D022 Ni3V by DFT-r2SCAN -> energy of formation -0.22 eV/atom
molybdenum(VI) sulfide in Imma, no. 74, -2% biaxial strain in the (001) plane by GFN1-xTB (tight binding) -> volume 19.1 Å³/atom